Calculated properties

aqueous Zn(OH)(H₂O)₂-SeH + HCl reaction (Zn–Se cleavage, ZnSe cluster model), 3 extra explicit H2O, [preassociated etchant] = 1 M, via initial coordination of the entering group to the metal
functional: LC-ωPBE-D3(BJ)/SMD//B3LYP-D4
remark: this method missed its lab check; the metal has fewer neighbors than in many solids, so may react far more easily than its film; the metal may hold too few waters; ωB97M-V's barriers on metals are below measured ones
activation free energy at 25 °C (largest rise from the reactants or any earlier minimum): 57.0 kJ/mol
common logarithm of the transition-state theory (TST) rate per bond per second with 1 molar pre-associated etchant at 25 °C: 2.8

a-In–Ga–Zn–O with cation ratio In:Ga:Zn = 2:3:1, O atom (bonded to 1 Ga and 3 Zn; 3.30 Å from the defect) at an O vacancy holding one H (charge -1; as H on metal; the missing O was bonded to 1 In, 2 Ga and 1 Zn; nearest metals Zn at 1.6 Å, Ga at 2.0 Å, Ga at 2.1 Å, In at 2.5 Å and Ga at 2.9 Å)
functional: LAK on r²SCAN geometries
remark: such values missed their lab check; a learned potential made the glass; it may ionize in a larger cell; metals trap two of the electrons, and in HSE06 such forms are almost never as stable as charge +1
¹⁷O C_Q: -2.66 MHz

monoclinic hafnium dioxide, barium-tungsten pair (Ba_Hf–W_Hf), charge -2, spin 1, about C1 symmetry, nucleus: Hf with 7 O at 2.04 to 2.24 Å, 3.35 Å from the atom with the most spin
functional: DFT-HSE06
remark: hardly checked against measurements for such a metal; the isotropic part lacks core polarization
isotropic hyperfine coupling constant of ¹⁷⁷Hf: 8.88 MHz
¹⁷⁷Hf anisotropic hyperfine parameter b (A∥ = a + 2b): 0.25 MHz

the aqueous oxidation of the Si-Si bond of Si(SiH3)3-SiH3 (a cluster model of silicon) by H2O2 with F⁻, 3 further explicit waters, etchant at 1 mol/L, its parts already together, multistep oxidation
functional: ωB97M-V/C-PCM//B3LYP-D4
remark: this method missed its lab check; the change with temperature is unreliable
common logarithm of the transition-state theory (TST) rate per bond per second with 1 molar pre-associated etchant at 80 °C: -1.8